* a 6-atom Ta cluster on monolayer WS2, lowest form found, unreacted with the surface: r²SCAN+rVV10 (remark: this method missed its lab check; rests on an intact structure that is metastable against reacting with the surface; the program warned about an electronic state) per-atom dissociation energy of the supported cluster into isolated adatoms 3.23 eV, E_detach (one atom to an isolated adatom) 4.82 eV, energy per atom relative to the bulk metal 2.73 eV, average binding energy per atom of the supported cluster, free-atom reference (positive = bound) 5.58 eV, fragmentation energy into adsorbed clusters of 3 and 3 atoms 5.21 eV
* H loss from cyclo[C(CH₃)CH₂CH₂CH₂CH]* to the surface, giving cyclo[C(CH₃)CH₂CH₂CHCH]* + H*, on Al/Sc-terminated Al₃Sc(111): RPBE//rev-vdW-DF2 (remark: the reactant is unbound in this method, so this means little) forward activation barrier from the adsorbed reactant 1.10 eV